Computed values

At the r²SCAN+rVV10 level, the reaction C2H3O2* + H2 → AcOH + H* at a full inhibitor layer of acetic acid (bound by AcOH + OH* → C2H3O2* + H2O; 5.6 per nm²) on Cu2O(100) with 5.6 bridging OH per nm² (a model of copper's native oxide) (1.43 nm² cell) (remark: the reference surface relaxed to a lower form) shows a H-O distance at the transition state (a bond that the reaction forms) of 1.28 Å, a H-Cu distance at the transition state (a bond that the reaction forms) of 1.53 Å, a H-H distance at the transition state (a bond that the reaction breaks) of 1.00 Å, a O-Cu distance at the transition state (a bond that the reaction breaks, shorter of two) of 1.86 Å, a O-Cu distance at the transition state (a bond that the reaction breaks, longer of two) of 2.29 Å and a lower bound on the transition state's imaginary frequency of 599 cm-1.
According to r²SCAN+rVV10, the reaction EtSH → SEt* + H* (by S-H scission; EtSH = ethanethiol) on amorphous HfO2 with 6.7 OH/nm² (1.19 nm² cell) (remark: one patch of a glass that a learned potential made; other bonds change too) has a H-O distance at the transition state (a bond that the reaction forms) of 1.31 Å, a S-Hf distance at the transition state (a bond that the reaction forms) of 2.81 Å, a S-H distance at the transition state (a bond that the reaction breaks) of 1.58 Å and a lower bound on the transition state's imaginary frequency of 631 cm-1.
At the r²SCAN+rVV10 level, the reaction BuSH → SBu* + H* (by S-H scission; BuSH = butanethiol) on amorphous TiO2 with 4.1 OH per nm² (1.46 nm² cell) (remark: one patch of a glass that a learned potential made) shows a H-O distance at the transition state (a bond that the reaction forms) of 1.17 Å, a S-Ti distance at the transition state (a bond that the reaction forms) of 2.51 Å, a S-H distance at the transition state (a bond that the reaction breaks) of 1.67 Å and a lower bound on the transition state's imaginary frequency of 306 cm-1.
At the r²SCAN+rVV10 level, the reaction PhSH → SPh* + H* (by S-H scission; PhSH = benzenethiol) on amorphous Al2O3 with 7.2 OH per nm² (1.11 nm² cell) (remark: one patch of a glass that a learned potential made; the slab has a lower form) shows a H-O distance at the transition state (a bond that the reaction forms) of 1.25 Å, a S-Al distance at the transition state (a bond that the reaction forms) of 2.46 Å, a S-H distance at the transition state (a bond that the reaction breaks) of 1.66 Å and a lower bound on the transition state's imaginary frequency of 889 cm-1.